Simulation summary

Within HSE06, Gd on Hg's site in HgCd3Te4 in P-43m (remark: 4f levels left out) is found to have a (1+/0) CTL above the VBM of 1.12 eV and a (1+/0) CTL below the CBM of 0.00 eV.
Within HSE06, Si vacancy in BeAl2SiN4 in I-42m is found to have a (4+/3+) CTL above the VBM of 0.88 eV, a (4+/3+) CTL below the CBM of 3.80 eV, a (3+/2+) CTL above the VBM of 1.17 eV, a (3+/2+) CTL below the CBM of 3.52 eV, a (2+/1+) CTL above the VBM of 2.07 eV and a (2+/1+) CTL below the CBM of 2.62 eV.
Ga vacancy in alpha-Ga2O3 in R-3c was studied in HSE06, where its (2−/3−) CTL above the VBM equals 1.97 eV and its (2−/3−) CTL below the CBM equals 2.65 eV.
C_{N} in P₄ON₆ in Pnnm, No. 58 (4g site at (0.1, 0.14, 0)) was studied in HSE06, where its (0/1−) CTL above the VBM equals 2.04 eV and its (0/1−) CTL below the CBM equals 3.98 eV.
F on O's site in cubic Y2O3 in Ia-3 was studied in HSE06 (remark: further charges may be stable), where its (1+/0) CTL above the VBM equals 5.06 eV, its (1+/0) CTL below the CBM equals 0.59 eV, its (0/1−) CTL above the VBM equals 5.64 eV and its (0/1−) CTL below the CBM equals 0.01 eV.
Interstitial Si in Mg2SiSe4 in Pnma was studied in r²SCAN with HSE06 band edges (remark: further charges may be stable), where its (4+/2+) CTL above the VBM equals 0.54 eV, its (4+/2+) CTL below the CBM equals 2.52 eV, its (2+/0) CTL above the VBM equals 1.34 eV, its (2+/0) CTL below the CBM equals 1.72 eV, its (0/2−) CTL above the VBM equals 2.29 eV and its (0/2−) CTL below the CBM equals 0.77 eV.
Within HSE06, Y_{Hf} in HfO₂ in Pca2₁, No. 29 is found to have a (0/1−) CTL above the VBM of 0.59 eV and a (0/1−) CTL below the CBM of 5.50 eV.
V_{Si} in Ca₃SiO in Imma, No. 74 was studied in r²SCAN with HSE06 band edges (remark: further charges may be stable), where its (2+/1+) CTL above the VBM equals 0.58 eV, its (2+/1+) CTL below the CBM equals 0.01 eV, its (1+/0) CTL above the VBM equals 0.59 eV and its (1+/0) CTL below the CBM equals 0.00 eV.